First-principles data

H_i in low-density a-InGaZnO4 (ρ = 5.24 g/cm³) (model 3 (168 atoms/cell)) was studied in HSE06 (relaxed in HSE06) (remark: a learned potential made the glass; not checked against measurements; the RPA puts such levels lower in energy), where its Ec − E(+1/-1) between the ground-state sites of the two charge states (q = -1: hydride only) equals -0.63 eV and its depth of the thermodynamic transition level ε(+1/-1) below the CBM, using the most stable site for each charge equals -0.17 eV.